prereaction complex for the ligand exchange Ta(CH3)3Cl2(g) + GeH4(g) → TaH(CH3)3Cl(g) + GeH3Cl(g), spin singlet; ωB97X-D3(BJ); distance between the Ge and Cl atoms that become bonded in the reaction 3.63 Å; MBO(Ge–Cl) for the bond formed during the reaction 0.00
the transition state of the gas-phase ligand exchange CuCl + GeH4 → CuH + GeH3Cl, singlet path; ωB97X-D3(BJ); Ge···Cl separation in the nascent bond 2.69 Å; Mayer bond order of the developing germanium–chlorine bond 0.33
TS of the ligand exchange GeCl4(g) + BBr3(g) → GeBrCl3(g) + BBr2Cl(g), on the singlet potential energy surface; ωB97X-D3(BJ); Ge-Cl distance (breaking bond) 2.39 Å; MBO(Ge–Cl) for the breaking bond 0.58; B-Br distance (breaking bond) 2.08 Å; MBO(B–Br) for the breaking bond 0.89; Ge···Br separation in the nascent bond 2.56 Å; Mayer bond order of the developing germanium–bromine bond 0.58